{"formula": "K4GaI5", "sg": "No. 79", "xc": "r2SCAN", "calculated band gap [eV]": 3.45}
{"formula": "2H-tin disulfide", "observed": "band gap 2.2 eV (n-type)", "xc": "RS-DDH", "calculated band gap [eV]": 2.32}
{"formula": "LaSrMg4", "sg": "No. 216", "xc": "HSE06", "calculated band gap [eV]": 0.00}
{"formula": "LiZn2InSe4", "sg": "No. 121", "xc": "HSE06", "calculated band gap [eV]": 2.43}